PBEsol (partly with r2SCAN force constants) + T-matrix and Boltzmann transport predicts that a vacancy on N's site in β-Si3N4 (P63/m) (6h N site, charge +1, no free-carrier scattering, averaged over directions) (remark: the same calculation in r2SCAN missed its lab check on dopants that give free carriers; the defect's scattering is probably a little low; this method makes the pure crystal's conductivity far too high; a lower structure may have been missed; this charge state may not be the stable one) has a lattice thermal conductivity at 300 K (1e17 defects/cm³) of 162 W/(m K), a lattice thermal conductivity at 300 K (1e18 defects/cm³) of 159 W/(m K), a lattice thermal conductivity at 300 K (1e19 defects/cm³) of 133 W/(m K), a lattice thermal conductivity at 300 K (1e20 defects/cm³) of 69.9 W/(m K) and a lattice thermal conductivity at 300 K (1e21 defects/cm³) of 25.4 W/(m K).

r2SCAN + T-matrix and Boltzmann transport predicts that P_{Ga} in zinc-blende GaAs (No. 216) (defect charge +1, spin moment 1 μB, 1×10²⁰ defects per cm³, phonon-electron scattering not included) (remark: this method missed its lab check on dopants that give free carriers; the defect's scattering is probably a little low; leaves out scattering by the defect's spin or reorientation) has a lattice thermal conductivity at 300 K (with only the defect's force-constant change) of 18.2 W/(m K).

r2SCAN + T-matrix and Boltzmann transport gives Ca_{C} in zinc-blende SiC (q = +3, spin 1/2, with off-center relaxation of Ca, phonon-electron scattering omitted) (remark: this method missed its lab check on dopants that give free carriers; the defect's scattering is probably a little low; leaves out scattering by the defect's spin or reorientation; may not be converged in the phonon mesh) a lattice thermal conductivity at 300 K (1e17 defects/cm³) of 502 W/(m K), a lattice thermal conductivity at 300 K (1e18 defects/cm³) of 480 W/(m K), a lattice thermal conductivity at 300 K (1e19 defects/cm³) of 371 W/(m K) and a lattice thermal conductivity at 300 K (1e20 defects/cm³) of 182 W/(m K).

HSE06 (partly with r2SCAN force constants) + T-matrix and Boltzmann transport predicts that Sc on Al's site in wurtzite AlN (P63mc) (neutral, averaged over directions) (remark: the same calculation in r2SCAN missed its lab check) has a lattice thermal conductivity at 300 K (1e17 defects/cm³) of 340 W/(m K), a lattice thermal conductivity at 300 K (1e18 defects/cm³) of 335 W/(m K), a lattice thermal conductivity at 300 K (1e19 defects/cm³) of 304 W/(m K), a lattice thermal conductivity at 300 K (1e20 defects/cm³) of 200 W/(m K) and a lattice thermal conductivity at 300 K (1e21 defects/cm³) of 84.6 W/(m K).